First-principles data

adsorbate-free (111) surface of CoSi2 with Si/Co/Si as its top three atomic layers, surface Co atom (bonded to 7 Si, and to Ge of the adsorbate; 0.4 Å below the adsorbate-free surface's top heavy atom) beside reacted GeCl4 (split into Cl3Ge (on Co and Si) and Cl (on Co and Si)), at a coverage of 0.91/nm²
functional: PBEsol ΔSCF on r²SCAN+rVV10 geometries
remark: its lab check passed, but had no case like this; other products may be lower
ΔEB(Co 2p3/2) relative to the substrate line: 0.14 eV

clean RuAl(110), Co atom (bonded to 5 C and Co, and to 2 Al and Ru of the surface) of intact adsorbed dicobalt hexacarbonyl tert-butylacetylene, at a coverage of 1.00/nm²
functional: r²SCAN ΔSCF on r²SCAN+rVV10 geometries
remark: not checked against measurements; at best metastable, as a reacted form is lower; less sure for a transition metal in a compound
core-level Co 2p3/2 binding-energy shift (relative to Co bonded to 5 C and Co in gaseous CCTBA, after adding the adsorbate-free surface's work function): -3.06 eV
initial-state part of the Co 2p3/2 shift (relative to Co bonded to 5 C and Co in gaseous CCTBA, after adding the adsorbate-free surface's work function): -0.78 eV
final-state (screening) part of the Co 2p3/2 shift (relative to Co bonded to 5 C and Co in gaseous CCTBA, after adding the adsorbate-free surface's work function): -2.28 eV

adsorbate-free Co(0001), surface Co atom (bonded to 9 Co, and to O of the adsorbate; 0.1 Å above the adsorbate-free surface's top heavy atom; one of 2 alike) beside intact adsorbed acetylacetone (enol), at a coverage of 1.19/nm²
functional: PBEsol ΔSCF on r²SCAN+rVV10 geometries
remark: its lab check passed, but had no case like this; about the mean of a spin-split line
ΔEB(Co 2p3/2) relative to the substrate line: -0.21 eV

Ir(111) with a quarter monolayer of O adsorbed at fcc hollows in a (2×2) pattern, Co atom (in C10H10Co2O4; bonded to 5 C and Co) of reacted dicobalt hexacarbonyl tert-butylacetylene (split into C10H10Co2O4 (on Ir), CO (on Ir and O) and CO2 (with O from the slab, with no bond to the surface)), at a coverage of 0.98/nm²
functional: PBEsol ΔSCF on r²SCAN+rVV10 geometries
remark: not checked against measurements; other products may be lower; less sure for a transition metal in a compound
core-level Co 2p3/2 binding-energy shift (relative to Co bonded to 5 C and Co in gaseous CCTBA, after adding the adsorbate-free surface's work function): -2.10 eV

bare Ru(0001), Co atom (in C6H5CoO; bonded to 6 C, and to 3 Ru of the surface) of reacted CoCp(CO)2 (split into C6H5CoO (on Ru) and CO (on Ru)), coverage 0.99 per nm²
functional: PBEsol ΔSCF on r²SCAN+rVV10 geometries
remark: not checked against measurements; other products may be lower; less sure for a transition metal in a compound
core-level Co 2p3/2 binding-energy shift (relative to Co bonded to 7 C in gaseous CoCp(CO)2, after adding the adsorbate-free surface's work function): -2.46 eV

adsorbate-free Mo(110), Co atom (in C6H5CoO; bonded to 6 C, and to 2 Mo of the surface) of the adsorbed product of the step CoCp(CO)2 → Co(C5H5)(CO)* + CO*, at a coverage of 0.89/nm²
functional: PBEsol ΔSCF on r²SCAN+rVV10 geometries
remark: not checked against measurements; the product may have lower forms; less sure for a transition metal in a compound
core-level Co 2p3/2 binding-energy shift (relative to Co bonded to 7 C in gaseous CoCp(CO)2, after adding the adsorbate-free surface's work function): -2.80 eV

H-covered Si(100)-p(2×1) with all dimers doubly occupied (one H per dimer Si), Co atom (in C5H5Co; bonded to 5 C, and to 3 Si of the surface) of the adsorbed product of the step Si-H* + CoCp2 → Si-Co(C5H5)* + CpH, at a coverage of 0.85/nm²
functional: PBEsol ΔSCF on r²SCAN+rVV10 geometries
remark: not checked against measurements; the product may have lower forms; about the mean of a spin-split line; less sure for a transition metal in a compound
core-level Co 2p3/2 binding-energy shift (relative to Co bonded to 7 C in gaseous CoCp(CO)2): -2.94 eV